Within DFT-PBEsol, the band of the N-H stretch of NH bonded to Hf and Si (one mode per cell) at the reacting site after the step N-H* + Hf(NEtMe)4 → N-Hf(NEtMe)3* + HNEtMe on (101) facet of SiO2 (α-cristobalite) terminated by NH2 at an areal density of 4.9 nm⁻² (computational cell 1.6 nm² in area) (remark: one of several forms of this termination; the product may have lower forms) is found to have a mean internuclear distance r of the bonds taking part in the stretch of 1.029 Å.

The band of the Si-H stretch of SiH bonded to three Si (one mode per cell) at the reacting site before the step N-H* + SiMe3(NMe2) → N-SiMe3* + HNMe2 on 2×1-reconstructed (100) face of silicon with each row consisting of identically oriented NH2–Si–Si–H dimers (computational cell 1.2 nm² in area) was studied in DFT-PBEsol, where its mean internuclear distance r of the bonds taking part in the stretch equals 1.512 Å.